DFT results

Task: estimate the DFT-r2SCAN result for Sr2RuZn6 in P-3m1.
Answer: absorption of a small sphere in water (400 to 700 nm) 17 μm²/μm³ and absorption of a small sphere in water (700 to 1350 nm) 4.9 μm²/μm³